tetragonal MgIn2GeN4 (space group I-42m); HSE06 with spin-orbit coupling where it matters, over all directions; average electron effective mass 0.18 m_0
orthorhombic ordered Mg0.75Zn0.25S (space group Pmn2_1); r²SCAN; average electron effective mass 0.28 m_0